{"formula": "BaSeO3", "sg": "P21/m, No. 11", "case": "(010) slab, t_film = 11.3 Å", "xc": "PBE", "ionization energy [eV]": 6.09}
{"formula": "ordered YIn0.5Ga0.5O3", "sg": "R3, No. 146", "xc": "r2SCAN", "remark": "doubtful: it includes the strain energy of another functional's geometry", "heat of formation [eV atom⁻¹]": -2.83}
{"formula": "ZrO2", "sg": "Pca21, No. 29", "xc": "r2SCAN", "remark": "doubtful: it includes the strain energy of another functional's geometry", "heat of formation [eV atom⁻¹]": -3.78, "observed": "ZrO2 (phase not stated): formation enthalpy = -1100.6 kJ/mol (298 K)"}
{"formula": "NaScHgCd", "sg": "P4mm, No. 99", "case": "(110) slab, t_film = 9.8 Å", "xc": "LDA", "calculated bandgap energy [eV]": 0.00}
{"formula": "Tl4InNbS6", "sg": "Cm", "xc": "rev-vdW-DF2", "heat of formation [eV atom⁻¹]": -0.65}
{"formula": "ZrWS4", "sg": "Pc, No. 7", "xc": "SCAN", "D(E) averaged from about 0.4 eV below to about 0.4 eV above EF [states/eV per atom]": 0.370}
{"formula": "TaIrSi2", "sg": "Pmn21", "case": "(100) surface, 6.2 Å film", "xc": "PBE", "γ_surf [J m-2]": 1.31}
{"formula": "ZrTiS3Se", "sg": "P3m1", "case": "Sb substituting for Zr, 1 in 4", "xc": "PBE0", "remark": "doubtful: the moment doesn't fit the electron count, so bands are partly filled on this k-mesh", "calculated E_gap (HOMO-LUMO) [eV]": 0.000, "net spin magnetisation per cell [μB]": 0.502, "maximum atom-resolved spin moment [μB]": 0.077}